{"formula": "solution-phase equilibrium C₃H₂O₄²⁻ + [Sr(H₂O)₉]²⁺ ⇌ [Sr(C₃H₂O₄)(H₂O)₇]⁰ + 2 H₂O (solvent: water)", "case": "ligand, in any protonation state: malonate", "xc": "r2SCAN-D4/SMD//B3LYP-D4 with 12 explicit outer waters", "remark": "the same calculation in ωB97M-V/SMD missed its lab check; the method's mean absolute error on like measurements is 2.9 log units", "log K for binding at 25 °C": 3.4}
{"formula": "the aqueous equilibrium [Cd(C3H4N2)(H2O)5]²⁺ + C3H4N2 ⇌ [Cd(C3H4N2)2(H2O)4]²⁺ + H2O", "case": "ligand, in any protonation state: pyrazole", "xc": "PBE0-D3(BJ)/SMD//B3LYP-D4 with 12 explicit outer waters", "remark": "the same calculation in ωB97M-V/SMD missed its lab check; the method's mean absolute error on like measurements is 3.3 log units", "log K for binding at 25 °C": 2.8}
{"formula": "solution-phase equilibrium C₂H₃O₂⁻ + [Bi(C₂H₃O₂)(H₂O)₆]²⁺ ⇌ [Bi(C₂H₃O₂)₂(H₂O)₅]⁺ + H₂O (solvent: water)", "case": "ligand, in any protonation state: acetate", "xc": "ωB97M-V/SMD//B3LYP-D4 with 12 explicit outer waters", "remark": "this method missed its lab check; the method's mean absolute error on like measurements is 2.5 log units; a structure keeps a stray imaginary mode", "log K for binding at 25 °C": 5.1, "standard-state reaction Gibbs free energy (25 °C) [kJ mol⁻¹]": -28.9}
{"formula": "ligand substitution [Pd(C₂H₇NO)(H₂O)₂]²⁺ + C₂H₇NO ⇄ [Pd(C₂H₇NO)₂]²⁺ + 2 H₂O in aqueous medium", "case": "ligand, in any protonation state: ethanolamine", "xc": "ωB97M-V/SMD//B3LYP-D4 with 12 explicit outer waters plus a DLPNO-CCSD(T) correction found without them", "remark": "the same calculation in ωB97M-V/SMD missed its lab check; the method's mean absolute error on like measurements is 2.3 log units", "log K for binding at 25 °C": 13.0}
{"formula": "ligand substitution [Ru(C₂H₈N₂)(H₂O)₄]²⁺ + C₂H₈N₂ ⇄ [Ru(C₂H₈N₂)₂(H₂O)₂]²⁺ + 2 H₂O in aqueous medium", "case": "ligand, in any protonation state: ethylenediamine", "xc": "LC-ωPBE-D3(BJ)/SMD//B3LYP-D4 with no outer waters", "remark": "the same calculation in ωB97M-V/SMD missed its lab check; the method's mean absolute error on like measurements is 10.4 log units", "log K for binding at 25 °C": 21.8}
{"formula": "the aqueous equilibrium [Fe(CN)(H2O)5]²⁺ + CN⁻ ⇌ [Fe(CN)2(H2O)4]⁺ + H2O", "case": "ligand, in any protonation state: cyanide", "xc": "PBE0-D3(BJ)/SMD//B3LYP-D4 with no outer waters", "remark": "the same calculation in ωB97M-V/SMD missed its lab check; the method's mean absolute error on like measurements is 10.0 log units", "log K for binding at 25 °C": 7.9}
{"formula": "displacement of one H₂O from aqueous [Ce(H₂O)₈]³⁺ by H₂P₂O₇²⁻ to form [Ce(H₂P₂O₇)(H₂O)₇]⁺", "case": "ligand, in any protonation state: pyrophosphate", "xc": "r2SCAN-D4/SMD//B3LYP-D4 with 12 explicit outer waters", "remark": "the same calculation in ωB97M-V/SMD missed its lab check; the method's mean absolute error on like measurements is 2.9 log units; Ce's f orbital was held fixed, which can move it by several kJ/mol", "log K for binding at 25 °C": 3.8}
{"formula": "aqueous-phase ligand exchange equilibrium [Co(C₃H₄N₂)(H₂O)₅]³⁺ + C₃H₄N₂ ⇄ [Co(C₃H₄N₂)₂(H₂O)₄]³⁺ + H₂O", "case": "ligand, in any protonation state: imidazole", "xc": "ωB97M-V/C-PCM//B3LYP-D4 with no outer waters", "remark": "the same calculation in ωB97M-V/SMD missed its lab check; a species may have a lower form", "log K for binding at 25 °C": 13.5}
{"formula": "the aqueous equilibrium [Cu(NH2OH)2(H2O)4]²⁺ + NH2OH ⇌ [Cu(NH2OH)3(H2O)3]²⁺ + H2O", "case": "ligand, in any protonation state: hydroxylamine", "xc": "r2SCAN-D4/SMD//B3LYP-D4 with 12 explicit outer waters", "remark": "the same calculation in ωB97M-V/SMD missed its lab check; the method's mean absolute error on like measurements is 2.9 log units", "log K for binding at 25 °C": 4.4}
{"formula": "reaction of the [Co(C₃H₂O₄)(H₂O)₄]⁺ cation with the C₃H₂O₄²⁻ dianion in water to produce [Co(C₃H₂O₄)₂(H₂O)₂]⁻ plus 2 H₂O", "case": "ligand, in any protonation state: malonate", "xc": "ωB97M-V/C-PCM//B3LYP-D4 with no outer waters", "remark": "the same calculation in ωB97M-V/SMD missed its lab check", "log K for binding at 25 °C": 30.4}
{"formula": "aqueous equilibrium [Ce(H2O)8]³⁺ + C4H2O4²⁻ ⇌ [Ce(C4H2O4)(H2O)8]⁺", "case": "ligand, in any protonation state: maleate", "xc": "ωB97M-V/SMD//B3LYP-D4 with 12 explicit outer waters", "remark": "this method missed its lab check; the method's mean absolute error on like measurements is 2.5 log units", "log K for binding at 25 °C": 4.6, "standard-state reaction Gibbs free energy (25 °C) [kJ mol⁻¹]": -26.3}
{"formula": "stepwise complex formation reaction [RuBr(H₂O)₅]²⁺ + Br⁻ ⇌ [RuBr₂(H₂O)₄]⁺ + H₂O in aqueous medium", "xc": "r2SCAN-D4/SMD//B3LYP-D4 with 12 explicit outer waters", "remark": "the same calculation in ωB97M-V/SMD missed its lab check; the method's mean absolute error on like measurements is 2.9 log units", "log K for binding at 25 °C": 0.6}
{"formula": "ligand substitution [Hg(NH₂OH)(H₂O)₅]²⁺ + NH₂OH ⇄ [Hg(NH₂OH)₂(H₂O)₃]²⁺ + 2 H₂O in aqueous medium", "case": "ligand, in any protonation state: hydroxylamine", "xc": "PBE0-D3(BJ)/SMD//B3LYP-D4 with no outer waters", "remark": "the same calculation in ωB97M-V/SMD missed its lab check; the method's mean absolute error on like measurements is 10.0 log units", "log K for binding at 25 °C": 10.3}
{"formula": "ligand exchange [Al(C₂H₄NO₂)(H₂O)₄]²⁺ + C₂H₄NO₂⁻ ⇄ [Al(C₂H₄NO₂)₂(H₂O)₂]⁺ + 2 H₂O in aqueous medium", "case": "ligand, in any protonation state: glycinate", "xc": "ωB97M-V/SMD//B3LYP-D4 with 12 explicit outer waters", "remark": "this method missed its lab check; the method's mean absolute error on like measurements is 2.5 log units", "log K for binding at 25 °C": 7.5, "standard-state reaction Gibbs free energy (25 °C) [kJ mol⁻¹]": -42.7}
{"formula": "reaction [Ce(H₂O)₈]³⁺ + C₆H₄NO₂⁻ ⇌ [Ce(C₆H₄NO₂)(H₂O)₇]²⁺ + H₂O in aqueous solution", "case": "ligand, in any protonation state: picolinate", "xc": "ωB97M-V/C-PCM//B3LYP-D4 with no outer waters", "remark": "the same calculation in ωB97M-V/SMD missed its lab check", "log K for binding at 25 °C": 17.7}
{"formula": "reaction [Co(H₂O)₆]³⁺ + C₆H₄N₃⁻ ⇌ [Co(C₆H₅N₃)(OH)(H₂O)₄]²⁺ + H₂O in aqueous solution", "case": "ligand, in any protonation state: benzotriazole", "xc": "PBE0-D3(BJ)/SMD//B3LYP-D4 with 12 explicit outer waters", "remark": "the same calculation in ωB97M-V/SMD missed its lab check; the method's mean absolute error on like measurements is 3.3 log units", "log K for binding at 25 °C": 9.9}